Calculated properties

| formula | symmetry | theory | result |
|---|---|---|---|
| Ir2TiSi | Cmcm | r²SCAN | electric field gradient (EFG) Vzz at titanium nuclei 3.34 ×10²¹ V/m²; quadrupole asymmetry parameter for titanium 0.17; magnitude of the Ti quadrupole coupling constant 20.0 MHz; highest-frequency Ti NQR line 4.27 MHz; electric field gradient (EFG) Vzz at silicon nuclei 3.32 ×10²¹ V/m²; quadrupole asymmetry parameter for silicon 0.85 |
| Hf₂ZrSe | Cmcm, #63 | r²SCAN | electric field gradient (EFG) Vzz at hafnium nuclei 7.02 ×10²¹ V/m²; quadrupole asymmetry parameter for hafnium 0.88; magnitude of the Hf quadrupole coupling constant 572 MHz; highest-frequency Hf NQR line 112 MHz; electric field gradient (EFG) Vzz at zirconium nuclei 10.7 ×10²¹ V/m²; quadrupole asymmetry parameter for zirconium 0.18 |